Computed values

1. amorphous Al2O3 with 7.2 OH/nm², reaction HfCl4 → HfCl3* + Cl*, surface cell area 1.11 nm²: rev-vdW-DF2//r²SCAN+rVV10 (remark: r2SCAN+rVV10 missed its lab check on barriers; one patch of a glass that a learned potential made; other bonds change too; the slab has a lower form) ΔETS (vs. separated reactants) -2.03 eV
2. amorphous InGaZnO_x (In/Ga/Zn molar ratio 10/1/1), O atom (bonded to 3 In and 1 Zn; 3.29 Å from the defect) at interstitial H (charge +1; as a hydroxyl; nearest metals In at 2.6 Å, In at 2.6 Å, Ga at 2.7 Å, In at 3.1 Å and Zn at 3.2 Å): DFT-r2SCAN (remark: not checked against measurements; a learned potential made the glass; without the cell's charged background, about 0.2 eV higher per unit of positive charge; with the core hole its sign may differ) initial-state O 1s binding energy relative to the average for oxygen in the defect-free film 0.01 eV, ΔEB(O 1s, initial state) with respect to the same site in the defect-free cell -0.02 eV
3. clean (110) facet of Mo, diethylzinc adsorbed on a full inhibitor layer of (dimethylamino)trimethylsilane (bound by SiMe3(NMe2) → SiC5H14N* + ½ H2; 2.0 per nm²), less one molecule per cell,, surface cell area 1.54 nm²: r²SCAN+rVV10 nearest-neighbour distance from the molecule's Zn to surface Mo 2.57 Å, vertical position of the precursor's Zn atom relative to the topmost non-hydrogen atom of the unperturbed layer, positive above -2.7 Å, adsorbate net charge from Bader analysis -0.51 e
4. MoSi2 (I4/mmm, No. 139), chemical (antisite) disorder, degree of long-range order η = 0.76, 1 for perfect order, 0 for a random alloy: DFT-PBEsol (remark: run without spin, though such a defect may be magnetic) Fermi-level DOS per atom 0.29 states/(eV atom), energy per atom relative to the perfect crystal 0.292 eV per atom
5. benzene adsorbed on Si(100)-(2×1), with one OH and one H on each dimer, and every OH on the same side of the row, non-dissociative adsorption, θ = 0.85 nm⁻²: r²SCAN+rVV10 minimum nonbonded C(ads)···H(surf) distance 2.26 Å
6. the gas-phase dissociative ionization e⁻ + TiCl4(PH3) → TiCl3(PH3) + Cl⁺ + 2 e⁻: PBE0-D3(BJ)//ωB97X-D3(BJ) (remark: not checked against measurements) 0 K thermochemical limit for the reaction 16.25 eV
7. the reaction SiH2OC(CH3)(CHC(CH3)(O))* → acac* + SiH2* on Si-terminated IrSi(011) (axes b < a < c), acac: acetylacetonate: r²SCAN+rVV10//rev-vdW-DF2 (remark: the same calculation in rev-vdW-DF2 missed its lab check; the saddle is mainly another motion than the bond's breaking) forward barrier Ea,fwd, referenced to the adsorbed reactant 1.31 eV
8. isolated neutral Zn–Hg diatomic system, lowest-energy electronic solution found, head-on encounter, energy as ECM: scalar-relativistic CCSD(T) (remark: not checked against measurements) distance of closest approach r0 at E = 1 eV 2.275 Å, distance of closest approach r0 at E = 3 eV 1.995 Å, distance of closest approach r0 at E = 10 eV 1.698 Å, distance of closest approach r0 at E = 30 eV 1.436 Å, distance of closest approach r0 at E = 100 eV 1.158 Å, distance of closest approach r0 at E = 300 eV 0.910 Å
9. HCN/Ir(111): optB88-vdW//rev-vdW-DF2 (remark: the same calculation in rev-vdW-DF2 missed its lab check) ΔE_ads (negative for stable adsorption) -1.27 eV, ΔEf (vs. CH4(g), NH3(g), H2(g)) 1.82 eV
10. wurtzite CoO(0001) with 5.7 bridging OH per nm² (a model of cobalt's native oxide), acetylacetone (enol) adsorbed, 1.40 nm² cell: r²SCAN+rVV10 (remark: not checked against measurements) energy of molecular adsorption, with negative values meaning bound -0.89 eV
11. unsupported 8-cation-layer ZrO2 (-101) slab cleaved from the monoclinic P21/c phase, each surface carrying 4 added H2O per 35 Å²: r²SCAN+rVV10 (remark: not checked against measurements) mean bond length of surface oxygen with 3 cation neighbours 2.11 Å, average net atomic charge (Bader) of surface oxygen with 3 cation neighbors -1.31 e, mean d(M–OH) for surface OH bonded to 1 cation 2.16 Å, average net charge from Bader analysis of surface OH coordinated to 1 metal center -0.71 e, average M–OH bond length for surface OH coordinated to 2 cations 2.26 Å, average Bader charge on surface OH groups coordinated to 2 metal atoms -0.72 e
12. a-InGaZnO4, Zn atom (bonded to 5 O; to 4 O without the defect; 2.75 Å from the defect) at interstitial H (charge +1; as a hydroxyl; nearest metals In at 2.5 Å, Ga at 2.6 Å, Ga at 2.7 Å, Zn at 2.7 Å and In at 3.0 Å): HSE06 on r²SCAN geometries (remark: such values missed their lab check; a learned potential made the glass) C_Q(⁶⁷Zn) 21.8 MHz